Simulation summary

| Formula | Symmetry | Functional | Remark | Relative energy vs. the Immm polymorph [meV atom⁻¹] |
|---|---|---|---|---|
| zinc blende InBi | - | DFT-PBE | doubtful: it includes the strain energy of another functional's geometry | -16.50 |
| Ag<sub>8</sub>S | #216 | MACE-MPA-0 (machine-learned potential) | - | 87.37 |